- gas-phase reaction Al(CH3CH(CH3)O)(CH3)2 + cyclo[OSiH2OSiH2OSiH2OSiH2] → Al(OSiH2OSiH2OSiH2OSiH2OCH(CH3)2)(CH3)2, second reactant: a molecular model of a siloxane ring of four Si; surface modeled: silica: ωB97M-V//ωB97X-D3(BJ) Eckart κ(T) for the highest transition state at T = 100 °C 1, Eckart κ(T) for the highest transition state at T = 200 °C 1, Eckart κ(T) for the highest transition state at T = 300 °C 1, Eckart κ(T) for the highest transition state at T = 400 °C 1
- O-transfer channel of the gas-phase Pt(CH₃)₂ + N₂O reaction leading to PtO(CH₃)₂ + N₂: ωB97M-V//ωB97X-D3(BJ) Eckart κ(T) for the highest transition state at T = 100 °C 1.6, Eckart κ(T) for the highest transition state at T = 200 °C 1.3, Eckart κ(T) for the highest transition state at T = 300 °C 1.2, Eckart κ(T) for the highest transition state at T = 400 °C 1.1
- gas-phase abstraction Ir(EtCp)(chd) + OH → Ir(cyclo[C(CHCH3)CHCHCHCH])(chd) + H2O, chd: 1,3-cyclohexadiene: ωB97M-V//ωB97X-D3(BJ) Eckart κ(T) for the highest transition state at T = 100 °C 1, Eckart κ(T) for the highest transition state at T = 200 °C 1, Eckart κ(T) for the highest transition state at T = 300 °C 1, Eckart κ(T) for the highest transition state at T = 400 °C 1
- the gas-phase ligand exchange MoOCl4 + AlH(CH3)2 → MoH(O)Cl3 + Al(CH3)2Cl: ωB97M-V//ωB97X-D3(BJ) Eckart κ(T) for the highest transition state at T = 100 °C 1, Eckart κ(T) for the highest transition state at T = 200 °C 1, Eckart κ(T) for the highest transition state at T = 300 °C 1, Eckart κ(T) for the highest transition state at T = 400 °C 1
- gas-phase silylation Cu(P(CH3)3)(acac) + SiH4 → Cu(P(CH3)3)(SiH3) + Hacac, Hacac: acetylacetone (enol), acac: acetylacetonate: ωB97M-V//ωB97X-D3(BJ) Eckart κ(T) for the highest transition state at T = 100 °C 3.1, Eckart κ(T) for the highest transition state at T = 200 °C 2, Eckart κ(T) for the highest transition state at T = 300 °C 1.6, Eckart κ(T) for the highest transition state at T = 400 °C 1.4
- MoF₅ + HCl → MoClF₄ + HF (gas-phase protonolysis): ωB97M-V//ωB97X-D3(BJ) Eckart κ(T) for the highest transition state at T = 100 °C 1.4, Eckart κ(T) for the highest transition state at T = 200 °C 1.3, Eckart κ(T) for the highest transition state at T = 300 °C 1.2, Eckart κ(T) for the highest transition state at T = 400 °C 1.2
- gas-phase reaction Ru(C6H6) + Si(OH)(NH2)3 → RuH(OSi(NH2)3)(C6H6), second reactant: a molecular model of a silanol on nitride; surface modeled: silicon nitride: ωB97M-V//ωB97X-D3(BJ) (ωB97X-V for some structures) (remark: another of the model's groups binds in the highest saddle, which may lie too low) Eckart tunnelling factor κ for the highest singlet-path TS at 100 °C 1, Eckart tunnelling factor κ for the highest singlet-path TS at 200 °C 1, Eckart tunnelling factor κ for the highest singlet-path TS at 300 °C 1, Eckart tunnelling factor κ for the highest singlet-path TS at 400 °C 1
- BF₃ + HCl → BClF₂ + HF (gas-phase protonolysis): ωB97M-V//ωB97X-D3(BJ) Eckart κ(T) for the highest transition state at T = 100 °C 1.8, Eckart κ(T) for the highest transition state at T = 200 °C 1.4, Eckart κ(T) for the highest transition state at T = 300 °C 1.3, Eckart κ(T) for the highest transition state at T = 400 °C 1.2
- the gas-phase oxidative addition WCp2 + H2 → WH2Cp2: ωB97M-V//ωB97X-D3(BJ) (remark: spin-contaminated) Eckart tunnelling factor κ for the highest singlet-path TS at 100 °C 1.1, Eckart tunnelling factor κ for the highest singlet-path TS at 200 °C 1.1, Eckart tunnelling factor κ for the highest singlet-path TS at 300 °C 1, Eckart tunnelling factor κ for the highest singlet-path TS at 400 °C 1
- gas-phase reaction MoO2Br2 + Si(OH)(NH2)3 → MoO2(OSi(NH2)3)Br + HBr, second reactant: a molecular model of a silanol on nitride; surface modeled: silicon nitride: ωB97M-V//ωB97X-D3(BJ) (remark: another of the model's groups binds in the highest saddle, which may lie too low) Eckart κ(T) for the highest transition state at T = 100 °C 1, Eckart κ(T) for the highest transition state at T = 200 °C 1, Eckart κ(T) for the highest transition state at T = 300 °C 1, Eckart κ(T) for the highest transition state at T = 400 °C 1
- gas-phase abstraction Ru(CH2CHCHCH2)(PhEt) + H → Ru(cyclo[C(CH2CH2)CHCHCHCHCH])(CH2CHCHCH2) + H2, PhEt: ethylbenzene: ωB97M-V//ωB97X-D3(BJ) Eckart κ(T) for the highest transition state at T = 100 °C 3.7, Eckart κ(T) for the highest transition state at T = 200 °C 2.2, Eckart κ(T) for the highest transition state at T = 300 °C 1.7, Eckart κ(T) for the highest transition state at T = 400 °C 1.5
- gas-phase reaction WF6 + Si(OCH3)(OSiH3)3 → W(OSi(OSiH3)3)F5 + CH3F, second reactant: a molecular model of a methoxy group; surface modeled: silica: ωB97M-V//ωB97X-D3(BJ) Eckart κ(T) for the highest transition state at T = 100 °C 1.2, Eckart κ(T) for the highest transition state at T = 200 °C 1.1, Eckart κ(T) for the highest transition state at T = 300 °C 1.1, Eckart κ(T) for the highest transition state at T = 400 °C 1.1